{"formula": "outward transport of phosphorus atoms at the Mo3Si (110) facet terminated by silicon", "case": "1.5 P atoms/nm², from its most stable site up to 2.15 Å deep to that on the surface", "xc": "BEEF-vdW on rescaled rev-vdW-DF2 geometries", "remark": "not checked against measurements; a host atom moved far off its site; metastable, as a structure with a displaced host atom lies lower; the saddle leads to a state with a displaced host atom; not the effective barrier, as the route passes a lower minimum that would trap the atom", "transition-state energy relative to the initial state, excluding zero-point energy [eV]": 0.15}
{"formula": "O migration at Pt(111) (toward the bulk)", "case": "the most weakly bound atom of an adsorbed layer of 14.8 O atoms/nm² (7 per cell), with the others left on the surface, from its most stable site on the surface to that up to 2.15 Å deep", "xc": "RPBE on rescaled rev-vdW-DF2 geometries", "remark": "not checked against measurements; metastable, as a structure with a displaced host atom lies over 1 eV lower; the saddle leads to a state with a displaced host atom; not the effective barrier, as the route passes a lower minimum that would trap the atom", "transition-state energy relative to the initial state, excluding zero-point energy [eV]": 0.19}
{"formula": "outward diffusion of Cl at the Si-terminated NbSi2(10-12) surface", "case": "1.0 Cl atoms/nm², from its most stable site up to 2.15 Å deep to that on the surface", "xc": "rev-vdW-DF2", "remark": "not checked against measurements; a host atom moved far off its site; metastable, as a structure with a displaced host atom lies over 1 eV lower; a lower route may have been missed; not the effective barrier, as the route passes a lower minimum that would trap the atom", "transition-state energy relative to the initial state, excluding zero-point energy [eV]": 0.17}
{"formula": "diffusion of subsurface Cl toward the Co/Si-terminated CoSi(100) surface", "case": "1.3 Cl atoms/nm², from its most stable site 2.15 to 4.3 Å deep to that on the surface", "xc": "BEEF-vdW on rescaled rev-vdW-DF2 geometries", "remark": "not checked against measurements; metastable, as a structure with a displaced host atom lies over 1 eV lower; a lower route may have been missed; the saddle leads to a state with a displaced host atom; not the effective barrier, as the route passes a lower minimum that would trap the atom", "transition-state energy relative to the initial state, excluding zero-point energy [eV]": 0.09}